Within ωB97M-V/SMD//B3LYP-D4, the first transition state in the aqueous cleavage of the Ga-O bond of Ga(OH)2(H2O)-OSn(OH)3 (a cluster model of an oxide of In, Ga, Zn or Sn, such as IGZO or ITO) by H2O2 (keeping its O-O bond) (3 further explicit waters, etchant at 1 mol/L, a path on which the metal first binds the new group; at this point: Ga-O forms and H transfer) is found to have a Ga-O Wiberg bond order (bond to the leaving group) of 0.52, an intrinsic atomic orbital partial charge on the central gallium atom of 1.35 e, an IAO charge on the leaving O of -0.83 e and a Ga-O Wiberg bond order (forming bond) of 0.21. Sc3OsC4 [C2/m] (r2SCAN structure, axes b < c < a) was studied in LAK + Boltzmann transport with a constant mean free path (remark: the same calculation in r2SCAN missed its lab check; may not be converged; so anisotropic that a polycrystal's value can lie far from the mean), where its 1/(e·abs(mean RH)) at 295 K equals 3.53 ×10²² cm⁻³ and its Hall-effect mobility at 295 K per nm of carrier mean free path equals 0.679 cm² V⁻¹ s⁻¹. Within ωB97M-V//ωB97X-D3(BJ), the gas-phase ligand exchange Pt(MeCp)(CH3)3 + SiH2I2 → Pt(MeCp)(CH3)2I + SiH2ICH3 is found to have a κ_Eckart (highest TS, 100 °C) of 1, a κ_Eckart (highest TS, 200 °C) of 1, a κ_Eckart (highest TS, 300 °C) of 1 and a κ_Eckart (highest TS, 400 °C) of 1. the aqueous conversion of [Zn(C2H8N2)(OH)(H2O)2]⁺ (distorted trigonal bipyramidal, singlet, ligand bound by 2 amine N) to [Zn(C2H8N2)(OH)(H2O)]⁺ (tetrahedral, singlet, ligand bound by 2 amine N) (balanced by liquid water; ligand, in any protonation state: ethylenediamine) was studied in LC-ωPBE-D3(BJ)/SMD//B3LYP-D4 with no outer waters (remark: not checked against measurements), where its standard Gibbs free energy change at 25 °C equals -12.5 kJ/mol. Within ωB97M-V//ωB97X-D3(BJ), the gas-phase dissociation Mo(O)HCl⁻ → MoHCl + O⁻ (remark: not checked against measurements; unsure, as CCSD(T) disagrees) is found to have an energy change on dissociation at 0 K of 6.84 eV. gaseous AlH2(OEt) (name: ethoxodihydridoaluminium) was studied in CCSD(T)//ωB97X-D3(BJ) (remark: not checked against measurements), where its IP_vert equals 10.67 eV, its AIE equals 9.81 eV, its AEA equals 0.14 eV and its VDE of the anion equals 0.90 eV. Ge on Al's site next to a vacancy of Al in α-Al2O3 [R-3c] (charge -1, spin 1/2, about C1 symmetry, nucleus: Ge with 6 O at 1.84 to 1.95 Å, part of the defect, 5.46 Å from the atom with the most spin) was studied in hybrid DFT (HSE06) (remark: the isotropic part lacks core polarization), where its isotropic hyperfine coupling A_iso of the ⁷³Ge nucleus equals 0.14 MHz and its uniaxial part (A∥ − A_iso)/2 of the Ge-73 hyperfine tensor equals -0.02 MHz. Within r2SCAN+rVV10 with HSE06 band edges, the Cr_i defect in tellurium-I (in the growth that favours it most, with chemical potentials relative to the elements of -1.16 eV for Cr) (remark: an unsure finite-size correction; a lower state may be missing; the defect may not keep this charge in a larger cell; not checked against measurements) is found to have a formation energy at the VBM for charge state +3 of 1.68 eV. Within PBE0-D3(BJ)//ωB97X-D3(BJ), gaseous RhI2⁻ (triplet, anion of: rhodium diiodide) (remark: the singlet is spin-contaminated, so the true gap is probably about twice this) is found to have an E(singlet) − E(triplet) of 0.38 eV. Within DFT (r2SCAN), the V_O–Sn_Ga center in IGZO [P2/m] (with its cations ordered, on the O site with 2 Ga + 2 Zn neighbours at a mean 1.99 Å, net spin 1 μB at charge +2 and 0 μB at charge +1) (remark: one charge is never the lowest (negative U); the pair isn't bound at some charges; such barriers missed their lab check, and real ones can be far lower) is found to have a classical thermal barrier for electron capture from the 1D configuration-coordinate model, starting charge state +2 of 0.17 eV and a classical barrier for hole capture at charge state +1 (configuration-coordinate diagram) of 0.15 eV. a slab model of the monoclinic HfO2 (-111) surface (P21/c, free-standing, 3 cation layers) (with 4 × (O replaced by 2 F) on each face per 44 Å² cell) was studied in r2SCAN+rVV10 (remark: not checked against measurements; the k-mesh can miss a band edge), where its Eea relative to the bulk conduction-band edge (mean of both sides) equals 5.31 eV. a wurtzite ZnO (11-20) slab model (space group P63mc, 10 cation layers, no substrate) (in-plane lattice relaxed, with areas as cut, bare) was studied in r2SCAN on r2SCAN+rVV10 geometries (remark: not checked against measurements), where its γ_surf (mean of both faces) equals 1.16 J/m², its energy referenced to the bulk hexagonal wurtzite (P63mc) crystal equals 210.4 meV per cation and its absolute vacuum-level difference between the two surfaces equals 0.00 eV.